DFT results

r2SCAN+rVV10 gives Hf₂GeN₂O₃ in No. 36 (remark: doubtful: the cell and its end members may not have kept one structure) a ΔH_mix relative to Hf₃N₂O₃ (Cmcm) and Ge₃N₂O₃ (Cmcm) of 81.80 meV/atom.